Calculated properties

According to OFR2, CsGe2PdRb (#187) has an average electron effective mass of 0.33 m_0.

At the DFT (r2SCAN) level, C3GeSi2 (#8) (+0.8% equibiaxial strain in (100)) (remark: doubtful) shows an average electron effective mass of 0.40 m_0.

At the DFT (r2SCAN) level, As2Mg2MnO8 (#2) (remark: doubtful) shows an average electron effective mass of 0.43 m_0.

According to rev-vdW-DF2, H3PO4 (Cm) has an average electron effective mass of 0.50 m_0.

At the DFT (r2SCAN) level, AsO4Ta (#115) shows an average electron effective mass of 0.51 m_0.

According to mTASK, C3H5As3O8 (Cmc21) (remark: doubtful) has an average electron effective mass of 1.07 m_0.

According to DFT (PBEsol), Al3O14Ta2Y3 (#5) has an average electron effective mass of 1.83 m_0.

According to WC, SrLuCuS2Se (Cmcm) has an average electron effective mass of 0.62 m_0.

At the DFT (r2SCAN) level, BaLaO6SrTa (#8) (uniaxial [001] strain of -3%) shows an average electron effective mass of 0.84 m_0.

According to rVV10, carbon ditelluride (CTe2) (#62) has an average electron effective mass of 0.79 m_0.

According to DFT (PBEsol), Cd3Hg2ZnTe6 (Cm) (remark: doubtful: the gap is so narrow that the bands may be inverted) has an average electron effective mass of 0.02 m_0.

At the rVV10 level, C22H8NiO6S12 (#14) (at p = 3 GPa) (remark: doubtful: the cell isn't fully relaxed) shows an average electron effective mass of 2.01 m_0.

According to LAK, Sr2TeSe2 (I4/mmm) has an average electron effective mass of 0.34 m_0.

At the MS-PBEl level, C10H2I2O2S2 (#14) shows an average electron effective mass of 3.33 m_0.

According to rev-vdW-DF2, antimony trioxide (Sb2O3) (#11) has an average electron effective mass of 1.23 m_0.

According to PBEsol+D3(BJ), ordered Ga0.5Al0.5Se (#187) (-2% equibiaxial strain in (0001)) has an average electron effective mass of 0.56 m_0.

According to rev-vdW-DF2, WMoSSe3 (P21/m) (at 0.5 GPa) (remark: doubtful) has an average electron effective mass of 0.79 m_0.

According to DFT (r2SCAN), GaSeTe (#1) (remark: doubtful) has an average electron effective mass of 0.36 m_0.

According to r2SCAN+D3(BJ), C23H12F3NO6Se4 (#2) (remark: doubtful) has an average electron effective mass of 6.07 m_0.

According to rVV10, C18H10I2O2S2 (#14) has an average electron effective mass of 1.35 m_0.

According to DFT (PBEsol), Hg2S3Sn4Te3 (#6) (at p = 4 GPa) (remark: doubtful: the gap is so narrow that the bands may be inverted) has an average electron effective mass of 0.15 m_0.

At the DFT (PBEsol) level, Br4K2Mn (#139) (remark: not the ground state; doubtful) shows an average electron effective mass of 1.05 m_0.

According to DFT (r2SCAN), ordered Na0.25Li0.75O (#1) (ordered, space group P1) has an average electron effective mass of 1.05 m_0.

At the rSCAN level, CN (Pnnm) (remark: doubtful: the k-points may have missed a band edge, or a crossing of bands) shows an average electron effective mass of 0.94 m_0.

At the rVV10 level, C6H2B2Cl2O4 (P-1) (remark: doubtful: two programs disagree under rVV10) shows an average electron effective mass of 2.24 m_0.

According to HISS, GdO12Sc4Y3 (#6) (remark: doubtful) has an average electron effective mass of 2.10 m_0.

At the r2SCAN+rVV10 level, tungstenite (tungsten disulfide) (#194) shows an average electron effective mass of 0.53 m_0.

At the DFT (r2SCAN) level, N5O2Ta2Y3 (#139) (at p = 15 GPa) shows an average electron effective mass of 0.15 m_0.

According to DFT (PBEsol), dilead molybdate (Pb2MoO5) (#107) (remark: doubtful) has an average electron effective mass of 8.71 m_0.

At the rVV10 level, C7H3ClN2O2 (#2) (at p = 3 GPa) (remark: doubtful) shows an average electron effective mass of 6.88 m_0.

At the DFT (r2SCAN) level, Ac2HfN2Te2 (#139) (remark: doubtful) shows an average electron effective mass of 0.33 m_0.

At the rSCAN level, Al6AsN5 (#146) shows an average electron effective mass of 0.26 m_0.